Calculated properties

the reaction MoH2(EtCp)2* → MoH2(EtCp)* + (EtCp)* on Mo(110) precovered with 9.1 O per nm² (1.75 nm² cell) was studied in optB88-vdW//rev-vdW-DF2 (remark: the same calculation in rev-vdW-DF2 missed its lab check on clean surfaces' barriers; an adsorbate's ring lies on the surface, and has nearly left its metal), where its reaction barrier measured from the adsorbed reactant equals 0.17 eV.

the reaction Rh(acac)(cod)* → Rh(cyclo[CH2CH2CHCHCH2CHCHCH])(acac)* + H* on Rh(111) precovered with 23.5 B per nm² (1.57 nm² cell, acac: acetylacetonate, cod: 1,5-cyclooctadiene) was studied in rev-vdW-DF2 (remark: this method missed its lab check on clean surfaces' barriers; the surface itself rearranges; an adsorbed state may be short-lived; the layer has a lower arrangement that the search missed; the search may have missed a lower arrangement of the layer), where its reaction barrier measured from the adsorbed reactant equals 1.79 eV.

HCHO(ads) → CH2(ads) + O(ads) on Ru(0001) at a C2H5 precoverage of 5.9 nm⁻² (supercell area of 1.02 nm²) was studied in RPBE//rev-vdW-DF2 (remark: the reactant is unbound in this method, so this means little), where its reaction barrier measured from the adsorbed reactant equals 0.96 eV.